Calculated properties

formula & method & mean electron mass [electron masses] \\
\hline
rutile germanium(IV) oxide & r2SCAN & 0.27 \\
zinc-blende beryllium telluride & r2SCAN & 0.38 \\